Calculated properties

Calculations on Hf5Sc2O13 (No. 1) with HSE06 yield a formation enthalpy of -3.63 eV/atom. With r²SCAN+rVV10, we obtain for InMg2LiTe4 (No. 121) an average volume per atom of 33.1 A^3/atom. Calculations on Ni7O8 (No. 225) (element: O) with r²SCAN+U yield an O vacancy formation energy E_vac at the surface of 2.14 eV. Calculations on Hf2C (No. 166) with r2SCAN yield a magnetization M of 0.00 μ_B/atom. With r²SCAN+U, we obtain for Al2CuSiO6 (No. 1) a formation enthalpy of -2.68 eV/atom. With PBEsol, we obtain for the (100) surface plane of Bi2AgO6 (No. 136) a surface energy per unit area of 0.80 J m⁻². With r²SCAN+rVV10, we obtain for W5Ba7O21 (No. 164) an average volume per atom of 13.9 A^3/atom. Calculations on the (111) surface plane of perovskite FeMn2SbO6 with r²SCAN+U yield a surface energy per unit area of 1.26 J m⁻². Calculations on the (20-25) surface plane of ω-WB2 with r2SCAN yield a surface energy per unit area of 2.50 J m⁻². With HSE06, we obtain for HfRaS3 (No. 140) a calculated electronic band gap of 1.83 eV. Calculations on the (103) surface plane of OsTi2 (No. 139) with r2SCAN yield a surface energy per unit area of 2.49 J m⁻². With HSE06, we obtain for BaHfS3 (Pnma) a calculated smallest direct band-gap energy E_g,dir of 1.68 eV and a calculated energy gap including spin-orbit interaction of 1.66 eV. With r2SCAN, we obtain for NbBiBa2O6 (No. 36) a formation enthalpy of -2.65 eV/atom. With band alignment in G0W0 (on r²SCAN's bands), we obtain for the (110) surface plane of SrO (No. 221) (remark: a learned potential puts a cut that couldn't be used 0.70 J/m² lower; the crystal distorts in a learned potential) a G₀W₀ ionization energy (IE) of the lowest-energy facet of 4.77 eV and a G0W0 electron affinity of the most stable surface of -0.29 eV. Experimentally, SrO (Fm-3m) has an electron affinity of 1 eV. Calculations on CsSc8Te10 (Pmm2) (no spin) with r2SCAN yield an average volume per atom of 31.3 A^3/atom. Calculations on Sc4As3Te (No. 65) with r2SCAN yield an average volume per atom of 21.7 A^3/atom. Calculations on the (311) surface plane of Al2Fe6C (No. 225) with r2SCAN yield a surface energy per unit area of 2.14 J m⁻². Calculations on Ta2SrRaO7 (No. 71) with HSE06 yield a calculated smallest direct band-gap energy E_g,dir of 4.18 eV, a calculated energy gap including spin-orbit interaction of 3.73 eV, a ρ_calc of 8.04 g/cm3 and a ΔE vs. competing phases of -19 meV atom⁻¹. With r2SCAN, we obtain for the (31-2) surface plane of Pd5Fe2 (No. 15) a surface energy per unit area of 1.66 J m⁻². With r²SCAN+U, we obtain for ZnFe2Se4O16 (No. 2) a formation enthalpy of -1.02 eV/atom. With HSE06, we obtain for BaAgP (P63/mmc) a calculated smallest direct band-gap energy E_g,dir of 1.10 eV and a calculated energy gap including spin-orbit interaction of 0.73 eV. Calculations on Sr20Ag33 (C2/m) with r²SCAN+rVV10 yield a ρ_calc of 6.22 g/cm3, a ΔE vs. competing phases of 33 meV atom⁻¹, a cohesive energy of 2.94 eV/atom and a total density of states (TDOS) at E_F of 0.38 per eV per atom. With r²SCAN, against HSE06's band edges, we obtain for a Ca substitutional on Bi in tetragonal scheelite VBiO4 (No. 88) a donor depth below E_c of 3.02 eV, an acceptor charge transition level referenced to the VBM of 0.27 eV and an energy separation between the deepest defect level and the nearest band edge of 0.27 eV. Calculations on GaInTeO6 (No. 102) with HSE06 yield a calculated electronic band gap of 2.72 eV. With r2SCAN, we obtain for ordered CoAs0.25P0.75 (No. 11) an average volume per atom of 11.8 A^3/atom. Calculations on CdAl2Br8 (Pc) with r²SCAN+U, scaled to measurement yield an E_em(Mn²⁺) from r²SCAN+U of 2.07 eV. Calculations on Ru11HClO47 (No. 1) with rev-vdW-DF2 yield a formation enthalpy of -0.70 eV/atom. With RPBE, we obtain for the (001) surface plane of delta-Ni3Sb a RPBE-calculated hydrogen adsorption energy ΔE_H* of -0.54 eV, a RPBE-calculated sulfur adsorption energy ΔE_S* of -1.43 eV and a ΔE_H* − ΔE_S* (RPBE) of 0.89 eV. Calculations on ordered CdSn0.6Ge0.4N2 (No. 33) with r2SCAN yield a magnetization M of 0.00 μ_B/atom. With LDA, we obtain for ZnBe2Ca2SrSi3 (No. 63) a shear elastic modulus of 50 GPa and an elastic modulus of 120 GPa. Calculations on AgBeAuO4 (Cmme) with DD-r²SCANH with spin-orbit coupling yield an excess of the smallest direct bandgap over the fundamental bandgap at the DD-r2SCANH level of 0.03 eV. Calculations on GaZn12Cs7Se16 (No. 1) with r²SCAN+rVV10 yield a calculated electronic band gap of 2.69 eV.